First-principles data

formula & symmetry & method & result \\
\hline
orthorhombic Ca1 La1 Sn2 & Amm2, No. 38 & r²SCAN & La NQCC (absolute value) 25.4 MHz; maximum lanthanum nuclear quadrupole resonance (NQR) frequency 5.37 MHz \\
rhombohedral F6 Rb2 Sc1 Tl1 & R3̄, No. 148 & r²SCAN & calculated E_g (direct) 5.44 eV; bandgap calculated with spin–orbit coupling (SOC) 5.11 eV \\
monoclinic C₁₃H₂₄OS₂ & P2₁, No. 4 & r2SCAN+rVV10 & C 2p electron count per atom (filled states) 3.0; carbon 2p band centre (filled states only, valence band top at zero) -4.65 eV; H 1s electron count per atom (filled states) 0.7; hydrogen 1s band centre (filled states only, valence band top at zero) -4.80 eV; O 2p electron count per atom (filled states) 4.8; oxygen 2p band centre (filled states only, valence band top at zero) -2.68 eV \\
triclinic O24 Sc7 V9 & P1, No. 1 & r2SCAN+U & density-of-states mass of conduction electrons 9.0 m0; 300 K effective density of conduction-band states N_C 6.7e+20 cm^-3; splitting between the lowest CB and the next like-spin CB 0.01 eV; separation between E_c↑ and E_c↓ 0.93 eV; hole eff. mass 22 m0; hole density-of-states effective mass 10 m0 \\
CoCr2TiO6 & R3 & r2SCAN+U & J_s 0.35 T \\
monoclinic Ca3 O14 Sb3 Y2 & C2/m, No. 12 & HSE & calculated E_g (one spin channel) 4.63 eV \\
cubic Nb6 Rh1 Sb1 & Pm3̄, No. 200 & r²SCAN & net spin moment 0.12 μB per atom \\
monoclinic F8 Np1 Sn2 & C2/m, No. 12 & r2SCAN+rVV10 & atomic volume 14.2 Å3/atom \\
orthorhombic Ca16 Mg3 Sn13 & Amm2, No. 38 & r²SCAN & d_NN(Mg–Mg) 3.00 angstrom; minimum magnesium–tin bond distance d_min 3.01 angstrom; d_NN(Sn–Sn) 3.01 angstrom; minimum calcium–tin bond distance d_min 3.20 angstrom \\
monoclinic Mo1 S5 Se1 Ta2 & Cm, No. 8 & r2SCAN+rVV10 & Ta-5d N(E_F) per eV per Ta atom 0.86; Mo-4d N(E_F) per eV per Mo atom 1.10; Se-4p N(E_F) per eV per Se atom 0.15; S-3p N(E_F) per eV per S atom 0.15 \\
Ba2Fe2Ge2N & C2/m & r²SCAN & Ge 4p electron count per atom (filled states) 3.5; mean energy of the filled germanium 4p states measured from the Fermi level -2.12 eV; N 2p electron count per atom (filled states) 4.3; mean energy of the filled nitrogen 2p states measured from the Fermi level -3.88 eV \\
triclinic UH₄C₈O₆ & P1̄, No. 2 & r2SCAN+rVV10 & shear elastic modulus 11.9 GPa; modulus of elasticity 31.0 GPa; Poisson's ratio ν 0.31; crystal density 3.31 g/cm3; bulk modulus −V(∂P/∂V) 16.2 GPa; universal anisotropic index 16 \\
tetragonal Ag1 Ca1 Cu2 F8 & I4̄, No. 82 & r2SCAN+U & principal component of the electric field gradient at the silver site -28.7 ×10²¹ V/m²; EFG asymmetry (Ag) 0.00; principal component of the electric field gradient at the calcium site 3.93 ×10²¹ V/m²; EFG asymmetry (Ca) 0.00; Ca NQCC (absolute value) 3.88 MHz; maximum calcium nuclear quadrupole resonance (NQR) frequency 0.831 MHz \\
RhGeTe & P21/c & r²SCAN & VB1–VB2 splitting 0.15 eV \\
tetragonal Fe2 Ho1 Si2 & I4/mmm, No. 139 & r²SCAN & Ho 5d electron count per atom (filled states) 2.4; mean energy of the filled holmium 5d states measured from the Fermi level -2.96 eV; Fe 3d electron count per atom (filled states) 6.8; mean energy of the filled iron 3d states measured from the Fermi level -2.78 eV; Si 3p electron count per atom (filled states) 3.2; mean energy of the filled silicon 3p states measured from the Fermi level -3.53 eV \\
orthorhombic Al1 Te6 Y3 & Cmc2₁, No. 36 & r2SCAN+rVV10 & electron effective mass along the a axis 0.25 m0; m_e* along b 1.1 m0; m_e* along c 1.5 m0 \\
monoclinic Gd1 Lu3 S6 & P2₁/m, No. 11 & r²SCAN & mean combined spin moment of each Gd atom and the polarization it induces 7 Bohr magnetons \\
cubic Ge6 Os7 Tm4 & Im3̄m, No. 229 & r²SCAN & elastic modulus c11 319 GPa; elastic modulus c12 119 GPa; elastic modulus c44 95.2 GPa \\
C6H14Cl2CuN6O4 & P21/c & HSE & magnitude of the largest Cu magnetic moment within atomic spheres 0.69 Bohr magnetons \\
orthorhombic Fe3 Ga4 Hf2 & Fmmm, No. 69 & r²SCAN & site-projected magnetic moment of Hf -0.35 Bohr magnetons; site-projected magnetic moment of Ga -0.04 Bohr magnetons \\
trigonal C1 Hf1 Zr1 & P3m1, No. 156 & r²SCAN & interband part of Im ε(ω) at a photon energy of 3 eV 14; interband part of Im ε(ω) at a photon energy of 5 eV 10 \\
monoclinic Ca2 Gd1 O6 Os1 & C2/m, No. 12 & r2SCAN shifted to the HSE06 gap & calculated E_onset − E_g 0.52 eV; direct absorption edge (α = 10 μm⁻¹) 3.05 eV; 589 nm absorption coefficient due to k-conserving transitions 0.00 per μm; theoretical maximum power conversion efficiency of a 0.5 μm thick solar cell from direct absorption 6.4 % \\
monoclinic As2 Ba1 Rh2 & C2/c, No. 15 & r²SCAN & principal component of the electric field gradient at the arsenic site -7.58 ×10²¹ V/m²; EFG asymmetry (As) 0.31; As NQCC (absolute value) 57.0 MHz; maximum arsenic nuclear quadrupole resonance (NQR) frequency 29.0 MHz \\
orthorhombic Ir3 Si5 Y2 & Ibam, No. 72 & r²SCAN & λ at the reflectance dip 520 nm; reflectivity at the bottom of the spectral dip 37 % \\